According to DFT (r2SCAN), FeW4Si2B [#140] has a maximum local magnetic moment of 2.38 Bohr magnetons, a magnetic polarization J of 0.26 T, a magnitude of the spin polarization at the Fermi level of 8 % and an energy change from FM to the most stable non-FM ordering of 2 meV per magnetic atom.